Task: estimate the DFT (PBEsol) result for Co3 Ni2 Ru1 Ta2 [Cmmm, No. 65].
Answer: volume 12 Å³ per atom

Q: What does DFT-LDA give for the (100) surface of ScSnTe [P4/nmm] (10.1 Å film)?
A: The surface energy is 1.0 J/m².

Q: What does PBEsol+D3 give for I6 In1 Lu1 [C2, No. 5]?
A: The formation energy is -1.4 eV per atom.

Q: What does r2SCAN+SOC give for a neutral Se vacancy (site 2 of 3) in Zn8S4Se3Te [P3m1] (48-atom cell, from the pure elements) (remark: doubtful: it includes the strain energy of another functional's geometry)?
A: The formation energy is 4.1 eV.